First-principles data

According to RPBE on r2SCAN geometries, Sb_Pd in a-Pd₈₀Si₂₀ (averaged over sites) (remark: not checked against measurements; a learned potential made the glass; some hops differ from the host atom's; sites were chosen for an easy hop of the host's atom) has an E_bind to an adjacent Pd vacancy (> 0 for attraction) of 0.25 eV.